Calculated properties

According to r2SCAN, Ca3Ti3Cu4 (space group P63/m) (remark: the magnetic order is undecided) has a net moment of 0.0 μB per atom.

At the r²SCAN+rVV10 level, Ag2S (space group Cmcm) (no spin) shows a density of 7.09 g/cm³ and a cohesive energy of 3.25 eV/atom. Experimentally, Ag2S (P21/c) has a cohesive energy of 3.03 eV per atom (heats of formation). Experimentally, Ag2S (α, monoclinic, P21/c) has a density of 7.3 g/cm³.

According to revTPSS, ScPd4Ga3 (space group R3) has a net moment of 0.0 μB per atom.

According to r2SCAN, CaTaWC (space group Amm2) has an energy of formation of -0.3 eV per atom.

According to r²SCAN+U, LuNiO2 (space group P63/mcm) has a calculated least direct gap of 1.34 eV.

According to r2SCAN, Z phase (CrNbN) has a largest atomic moment of 1.33 μB, a magnetisation of 0.00 T, a size of the spin polarisation at Fermi level of 0.00 % and a lead of parallel spins over the best other order of -49.9 meV per magnetic atom.

According to r²SCAN+U+rVV10, Bi2Mg2O5 (space group Cmce) (no spin) has an energy of formation of -2.0 eV per atom.

At the r2SCAN level, Li4GeS4 (space group Pnma) shows a density of 2.26 g/cm³, an energy above competing phases of -22 meV/atom and a cohesive energy of 3.66 eV/atom. As measured, Li4GeS4 (Pnma) has a density of 2.255 g/cm³ (orthorhombic, calculated from X-ray cell).

According to r²SCAN+rVV10, CuZn2GaS4 (space group I-4) (no spin) has an energy of formation of -0.8 eV per atom.

According to r2SCAN, Ir2SiO6 (space group P21) (remark: the magnetic order is undecided) has a largest atomic moment of 0.34 μB, a magnetisation of 0.06 T, a size of the spin polarisation at Fermi level of 7 % and a lead of parallel spins over the best other order of 2 meV per magnetic atom.

At the r²SCAN+rVV10 level, CuS2 (space group C2/m) shows an energy of formation of -0.2 eV per atom.

According to r2SCAN, HfFeCu2 (space group R3m) has a density of 10.72 g/cm³, an energy above competing phases of 173 meV/atom, a cohesive energy of 4.72 eV/atom and a states at Fermi level of 0.87 per eV per atom.